## interstitial W inside the layer in free-standing monolayer 2H-WSe2
r2SCAN+rVV10 results
remark: the same atoms are lower as another defect; not checked against measurements
binding energy of the free neutral atom to the sheet (positive if bound): 2.66 eV